C16H2Br2F10N4 (P-1) by r²SCAN+rVV10 => ⟨q_Bader⟩(C) 0.70 e, ⟨q_Bader⟩(H) 0.14 e, ⟨q_Bader⟩(N) -1.23 e, ⟨q_Bader⟩(Br) 0.04 e, ⟨q_Bader⟩(F) -0.67 e
LiTl2CuS2 (Ibam) by r²SCAN+rVV10 => ⟨q_Bader⟩(Li) 0.87 e, ⟨q_Bader⟩(Tl) 0.52 e, ⟨q_Bader⟩(Cu) 0.44 e, ⟨q_Bader⟩(S) -1.18 e
ZrSi2 (Pnma) by r²SCAN => ⟨q_Bader⟩(Zr) 1.47 e, ⟨q_Bader⟩(Si) -0.73 e
Li4AuTl3 (P4/mmm) by r²SCAN => ⟨q_Bader⟩(Li) 0.86 e, ⟨q_Bader⟩(Au) -1.18 e, ⟨q_Bader⟩(Tl) -0.76 e